Calculated properties

Calculations on an oxygen substitutional on antimony in KSb [P2<sub>1</sub>/c] (atomic position 4e: 0.32, 0.6, 0.29) with r²SCAN+rVV10 with HSE06 band edges yield a no-phonon line energy for electron trapping by the defect in charge state 0 of 0.66 eV, a lattice reorganization energy λ (e⁻ capture, initial q = 0) of 0.20 eV, a mean phonon energy ħω for electron capture at q = 0 of 17 meV, a lower limit of the Huang-Rhys parameter for electron capture at q = 0 of 11.6, a classical electron capture barrier ΔE<sub>b</sub> (initial charge 0) of 0.27 eV and an emission peak energy for radiative electron capture in charge state 0 of 0.46 eV.

Calculations on interstitial H in Pd3P2S8 [P-3m1] with r²SCAN+rVV10 with HSE06 band edges (remark: further charges may be stable) yield a ZPL energy for hole capture by the -1 charge state of 1.71 eV, a relaxation energy for hole capture in charge state -1 of 0.63 eV, an average phonon energy for hole capture in charge state -1 of 28 meV, a Huang–Rhys factor (lower bound) for hole capture in the -1 charge state of 22.6, a classical barrier ΔE<sub>b</sub> for non-radiative hole capture in the -1 charge state of 0.47 eV and a vertical emission energy for radiative hole capture by the -1 state of 1.09 eV.